According to HSE12s, a neutral Cu-on-Rh antisite in RhCu [P4/nmm] (32-atom cell) has a density of states within about 0.4 eV of the Fermi level of 0.549 states/eV per atom.
According to HSE12, a substitutional arsenic impurity at the nickel site in delta-Al3Ni2 (1 of 18 replaced) has a density of states within about 0.4 eV of the Fermi level of 0.164 states/eV per atom.
At the r²SCAN level, neutral tantalum on the aluminum site in tetragonal YTaAl intermetallic [P4/nmm, no. 129] (cell size N_atoms = 24) shows a density of states within about 0.4 eV of the Fermi level of 0.851 states/eV per atom.
According to r²SCAN, monoclinic Sc2Ni2GaSi (scandium nickel gallium silicide) [C2/m, no. 12] has a density of states within about 0.4 eV of the Fermi level of 0.652 states/eV per atom and an energy of mixing from ScNiGa and ScNiSi in the Imma structure of 8.953 meV/atom.
According to GGA-PBEsol, a substitutional copper impurity at the silver site in tetragonal Hf4CoAg intermetallic [P4/mmm, no. 123] (1 of 4 replaced) has a density of states within about 0.4 eV of the Fermi level of 0.714 states/eV per atom, a spin polarisation near the Fermi level of -6.94 %, a net spin moment of the cell of 1.616 μB and a largest spin moment on one atom of 0.498 μB.
According to rVV10, D019 InNi3 has a density of states within about 0.4 eV of the Fermi level of 1.162 states/eV per atom, a spin polarisation near the Fermi level of -17.68 % and a largest spin moment on one atom of 0.168 μB.
At the HSE level, Pb substituting for Ta in L12 TaRh3 [Pm-3m] (1 in 8) shows a density of states within about 0.4 eV of the Fermi level of 0.389 states/eV per atom.
According to OFR2, a substitutional cadmium impurity at the titanium site in tetragonal Ti4O5 (titanium oxide) [I4/m, no. 87] (6.25% Cd substitution) has a density of states within about 0.4 eV of the Fermi level of 0.405 states/eV per atom.
At the r²SCAN level, a substitutional tungsten impurity at the manganese site in rock-salt MnN (1 of 16 replaced) (remark: not the ground state) shows a density of states within about 0.4 eV of the Fermi level of 0.382 states/eV per atom, a spin polarisation near the Fermi level of 47.80 %, a net spin moment of the cell of 56.32 μB and a largest spin moment on one atom of 3.578 μB.
At the HSE12s level, a substitutional gold impurity at the nickel site (next to 2 Co, 3 Ni and 6 Si) in orthorhombic Co3Ni3Si4 (cobalt nickel silicide) [Pmm2, no. 25] (1 of 12 replaced) shows a density of states within about 0.4 eV of the Fermi level of 0.230 states/eV per atom, a spin polarisation near the Fermi level of -2.08 %, a net spin moment of the cell of 20.54 μB and a largest spin moment on one atom of 2.045 μB.
According to GGA-PBEsol, the neutral sulfur self-interstitial in tetragonal FeIn2S4 (iron indium sulfide) [I-42m, no. 121] (cell size N_atoms = 35) has a density of states within about 0.4 eV of the Fermi level of 0.369 states/eV per atom, a spin polarisation near the Fermi level of -89.76 %, a net spin moment of the cell of 18.01 μB and a largest spin moment on one atom of 3.061 μB.
According to vdW-DF-cx, orthorhombic PPd4Si [Fddd, no. 70] has a density of states within about 0.4 eV of the Fermi level of 0.552 states/eV per atom.
According to r2SCAN+SOC, SrHfZr2N4 [R3m] has a density of states within about 0.4 eV of the Fermi level of 0.231 states/eV per atom.
At the r2SCAN+SOC level, a substitutional tantalum impurity at the hafnium site in cubic Hf4Co7Ge6 (hafnium cobalt germanide) [Im-3m, no. 229] (1 of 8 replaced) shows a density of states within about 0.4 eV of the Fermi level of 0.540 states/eV per atom.
According to GGA-PBEsol, a neutral vacant nitrogen site in trigonal Ta2WN3 (tantalum tungsten nitride) [P3, no. 143] (cell size N_atoms = 36) has a density of states within about 0.4 eV of the Fermi level of 0.341 states/eV per atom.
According to LDA, In substituting for Al (2-fold site) in FeAl5 [I4/mcm] (1 in 40) has a density of states within about 0.4 eV of the Fermi level of 0.605 states/eV per atom.